Calculated properties

crystal & symmetry & case & method & remark & result \\
\hline
Fe₁₃Si₂ (iron silicide) & C2/m & - & PBEsol & - & electronic DOS in a window of about ±0.4 eV centered on the Fermi energy 0.855 states/eV per atom; degree of spin polarisation around EF 22.29 %; maximum local spin moment 2.306 Bohr magnetons \\
Hf-Zr-Fe compound Hf₂ZrFe₉ & R-3m & - & r²SCAN & - & electronic DOS in a window of about ±0.4 eV centered on the Fermi energy 0.496 states/eV per atom; degree of spin polarisation around EF -18.06 %; maximum local spin moment 2.621 Bohr magnetons \\
Ta-V-Co compound TaVCo & Ima2 & - & SOGGA11 & - & electronic DOS in a window of about ±0.4 eV centered on the Fermi energy 1.223 states/eV per atom; mixing energy relative to Ta₂Co and V₂Co in the I4/mcm structure 18.73 meV per atom \\
YbRu₂P₂ (ytterbium ruthenium phosphide) & I4/mmm & - & r²SCAN & doubtful: the average over energy may be far from the value at the Fermi level itself, and can even change the other way & electronic DOS in a window of about ±0.4 eV centered on the Fermi energy 1.695 states/eV per atom \\
In₄Ga₂N₃As₃ & P3m1 & Cd on the In site (Cd_{In}) (site 4 of 4), 1 of 16 replaced & HSE06 & - & electronic DOS in a window of about ±0.4 eV centered on the Fermi energy 0.101 states/eV per atom \\
AuSnBi2 & P4/nmm & - & r²SCAN & - & electronic DOS in a window of about ±0.4 eV centered on the Fermi energy 0.512 states/eV per atom \\
Mg-Ru-Ni-Al compound MgRuNiAl & F-43m & neutral Al-on-Ni antisite defect (Al_{Ni}), calculated in a cell of 32 atoms & SCAN & - & electronic DOS in a window of about ±0.4 eV centered on the Fermi energy 0.313 states/eV per atom \\
Ba2CaAu & R3m & Rb substituting for Ba (12-fold site), 7.14% Rb & r²SCAN & - & electronic DOS in a window of about ±0.4 eV centered on the Fermi energy 1.038 states/eV per atom \\
ZrS (zirconium sulfide) & P4/nmm & Au on the Zr site (Au_{Zr}), 1 of 16 replaced & AM05 & - & electronic DOS in a window of about ±0.4 eV centered on the Fermi energy 0.555 states/eV per atom \\
Ni-Al compound Ni₈Al & I4/mmm & neutral Ni vacancy (V_{Ni}) (next to 2 Al and 10 Ni), calculated in a cell of 27 atoms & PBEsol & - & electronic DOS in a window of about ±0.4 eV centered on the Fermi energy 1.480 states/eV per atom; degree of spin polarisation around EF -35.58 %; net magnetic moment of the simulation cell (spin only) 8.037 Bohr magnetons; maximum local spin moment 0.471 Bohr magnetons \\
InAlTe₃ (indium aluminum telluride) & R3m & - & mBEEF & - & electronic DOS in a window of about ±0.4 eV centered on the Fermi energy 0.308 states/eV per atom \\
Ca-Au-Zn-Sn compound Ca₂Au₄Zn₃Sn & P-4m2 & neutral Ca-on-Zn antisite defect (Ca_{Zn}) (5-fold site), calculated in a cell of 30 atoms & BEEF-vdW & - & electronic DOS in a window of about ±0.4 eV centered on the Fermi energy 0.400 states/eV per atom \\
Zr-Fe-Al compound Zr₂FeAl₃ & R-3m & - & r²SCAN & - & electronic DOS in a window of about ±0.4 eV centered on the Fermi energy 0.711 states/eV per atom; degree of spin polarisation around EF 6.89 %; maximum local spin moment 2.636 Bohr magnetons \\
Nb₂Se (niobium selenide) & P4/nmm & - & LDA & - & electronic DOS in a window of about ±0.4 eV centered on the Fermi energy 0.620 states/eV per atom \\
NbWTi₂O₈ (niobium tungsten titanium oxide) & Pmmm & - & MS-B86bl & - & electronic DOS in a window of about ±0.4 eV centered on the Fermi energy 0.531 states/eV per atom \\
Sn₄Sb₃Te & Cmmm & neutral Sb interstitial (Sbᵢ), calculated in a cell of 32 atoms & r²SCAN & - & electronic DOS in a window of about ±0.4 eV centered on the Fermi energy 0.414 states/eV per atom \\